First-principles data

Task: estimate the transition-state theory on ωB97M-V//r²SCAN+rVV10 result for the reaction [C2H2N3]* + MoO2Cl2 → Cl* + [C2H2N3]MoO2Cl at a full inhibitor layer of 1,2,4-triazole (bound by triazole + NH2* → C2H2N3* + NH3; 3.4 per nm²) on amorphous Si3N4 with 4.3 NH2 and 4.3 NH per nm² (1.16 nm² cell, gas at 10 Pa) (remark: not checked against measurements; an unconfirmed saddle; its edge-sharing tetrahedra may be unusually reactive; one patch of a glass that a learned potential made; the slab has a lower form; with estimated vibrations).
Answer: log10(net TOF / s⁻¹) at 250 °C, without competing reactions -5.2, log10(net TOF / s⁻¹) at 400 °C, without competing reactions -4.2 and log10(net TOF / s⁻¹) at 550 °C, without competing reactions -3.5

Task: estimate the ωB97M-V//r²SCAN+rVV10 result for PhSH adsorbed on amorphous Si2N2O with 1.7 NH2, 3.4 OH and 3.4 NH per nm² (coverage 0.85 per nm², intact) (remark: not checked against measurements; one small patch, and a learned potential made the glass; the surface is metastable, as it has a lower form).
Answer: electronic adsorption energy ΔE_ads, exothermic negative -0.82 eV

Task: estimate the HSE06 result for ZrO2 in the polar orthorhombic Pca2_1 structure with Y replacing 12.5% and Ti replacing 6.25% of the cations, charge-balanced by vacancies on 3.12% of the O sites (σ = 0, Zr26Y4Ti2O62 SQS (one configuration), monodomain, direction 1 = longest axis, direction 3 = +P defined from the fluorite structure) (remark: not checked against measurements; the polar phase is strongly distorted).
Answer: piezoelectric stress constant e33 -0.46 C m⁻², piezoelectric stress constant e31 -0.67 C m⁻², piezoelectric stress constant e32 -0.57 C m⁻², piezoelectric stress constant e15 0.01 C m⁻² and piezoelectric stress constant e24 0.75 C m⁻²

Task: estimate the HSE06 ΔSCF on r²SCAN geometries result for an O atom (neighbours Ga at 1.84 Å (which has 3 O), Ga at 1.86 Å (4 O), Zn at 1.87 Å (4 O); 2.96 Å from the defect) at an O vacancy (charge 0; the missing O was bonded to 3 Ga; nearest metals Ga at 1.5 Å, Ga at 1.6 Å, Ga at 2.2 Å, Ga at 3.4 Å and Ga at 3.7 Å) in amorphous Ga-Zn oxide (Ga:Zn = 5:1) (remark: not checked against measurements; a learned potential made the glass).
Answer: ΔEB(O 1s) with respect to the pristine-film O average -0.06 eV

Q: What does transition-state theory on optB88-vdW//r²SCAN+rVV10 give for the reaction O-H* + Si(nPr)(OMe)3 → O-Si(nPr)(OMe)2* + MeOH (Si(nPr)(OMe)3 = trimethoxy(propyl)silane) on amorphous HfO2 with 6.7 OH/nm² (surface cell area 1.19 nm², p = 10 Pa) (remark: not checked against measurements; one patch of a glass that a learned potential made; other bonds change too)?
A: The Arrhenius activation energy of the gaseous product's desorption step, 250 °C is 0.69 eV and the common logarithm of k_des in s⁻¹ for the volatile product at 250 °C is 10.8.

Q: What does a collision-limit estimate on PBE0-D3(BJ) give for the gas-phase reaction Ta(NEt)Cl3 → Ta(NEt)Cl2 + Cl (remark: not checked against measurements)?
A: The log₁₀ of the upper-bound high-pressure-limit rate coefficient in s⁻¹ at 200 °C is -34.9, the log₁₀ of the upper-bound high-pressure-limit rate coefficient in s⁻¹ at 300 °C is -25.8 and the log₁₀ of the upper-bound high-pressure-limit rate coefficient in s⁻¹ at 400 °C is -19.4.

Task: estimate the r²SCAN+rVV10 result for the reaction MoOCl4 → MoOCl3* + Cl* on OH-terminated a-WO3 (4.1 OH/nm²) as a model for tungsten native oxide (supercell area of 1.46 nm²) (remark: one patch of a glass that a learned potential made).
Answer: interatomic distance across the newly formed Mo–O bond in the relaxed product 1.80 Å and interatomic distance across the newly formed Cl–W bond in the relaxed product 2.38 Å

Q: What does B3LYP-D4/C-PCM give for the intermediate in the aqueous cleavage of the Si-O bond of Si(OH)2-O in the ring Si(OH)2O(SiH2O)2 (a cluster model of strained SiO2) by OH⁻ (3 further explicit waters, etchant at 1 mol/L, associative path; at this point: adduct)?
A: The Si–O(leaving group) distance is 1.690 Å.